| compound | case | method | remark | result |
|---|---|---|---|---|
| aminated monoclinic HfO$_2$(001) surface with 3.8 NH$_2$ and 3.8 OH groups per nm² (all in bridging sites) | reaction MoO2Cl2 → MoO2Cl* + Cl*, in-plane cell area 1.06 nm², pressure of the gas 10 Pa | transition-state theory on HSE06-D3(BJ)//r2SCAN+rVV10 | r2SCAN+rVV10 missed its lab check on sticking probabilities; a lower path may exist; the product can fall back, so it assumes a further step that takes 1 s; the slab has a lower form | lg(r$_{net}$ / s⁻¹) per site, competing pathways excluded, T = 150 °C -5.2; lg(r$_{net}$ / s⁻¹) per site, competing pathways excluded, T = 250 °C -4.2; lg(r$_{net}$ / s⁻¹) per site, competing pathways excluded, T = 350 °C -3.6; lg(r$_{net}$ / s⁻¹) per site, competing pathways excluded, T = 450 °C -3.2 |
| TiN(111) covered by a complete O layer continuing the N sublattice, with H on one third of the O atoms | reaction O-H* + Hf(MeCp)2Me(OMe) → O-Hf(MeCp)2(OMe)* + CH4 (Hf(MeCp)2Me(OMe) = methoxo(methyl)bis(methylcyclopentadienyl)hafnium), in-plane cell area 1.62 nm², pressure of the gas 10 Pa | transition-state theory on rev-vdW-DF2//r2SCAN+rVV10 | this method missed its lab check on sticking probabilities; a lower path may exist | lg(r$_{net}$ / s⁻¹) per site, competing pathways excluded, T = 150 °C -1.8; lg(r$_{net}$ / s⁻¹) per site, competing pathways excluded, T = 250 °C -2.2; lg(r$_{net}$ / s⁻¹) per site, competing pathways excluded, T = 350 °C -2.4; lg(r$_{net}$ / s⁻¹) per site, competing pathways excluded, T = 450 °C -2.5 |
| clean W(110) surface | reaction [C4H9S]* + WOCl4 → Cl* + [C4H9S]WOCl3 at a full inhibitor layer of butanethiol (bound by BuSH → C4H9S* + ½ H2; 6.1 per nm²), less one molecule per cell,, in-plane cell area 1.48 nm², pressure of the gas 10 Pa | transition-state theory on optB88-vdW//r2SCAN+rVV10 | not checked against measurements; from a constrained structure, not a true saddle; the adsorbed precursor is ionized, so this holds only at about one per cell; the reference layer relaxed to a lower form; the top may be a constrained point on the way into the layer; with estimated vibrations | lg(r$_{net}$ / s⁻¹) per site, competing pathways excluded, T = 250 °C -8.0; lg(r$_{net}$ / s⁻¹) per site, competing pathways excluded, T = 400 °C -2.9; lg(r$_{net}$ / s⁻¹) per site, competing pathways excluded, T = 550 °C -1.3 |
| bare Ru(0001) | reaction Hf(NMe2)4 → Hf(NMe2)3* + NMe2* (Hf(NMe2)4 = tetrakis(dimethylamido)hafnium) at a full inhibitor layer of 1-octanethiol (bound by OctSH → C8H17S* + ½ H2; 5.7 per nm²), less one molecule per cell,, 1.57 nm² cell, gas at 10 Pa | transition-state theory on r2SCAN+rVV10 | not checked against measurements; from a constrained structure, not a true saddle; the final products' energy is unknown; the inhibitors move aside, over an unknown barrier; the reference layer relaxed to a lower form; with estimated vibrations | lg(r$_{net}$ / s⁻¹) per site, competing pathways excluded, T = 150 °C -58.0; lg(r$_{net}$ / s⁻¹) per site, competing pathways excluded, T = 250 °C -48.2; lg(r$_{net}$ / s⁻¹) per site, competing pathways excluded, T = 350 °C -41.5 |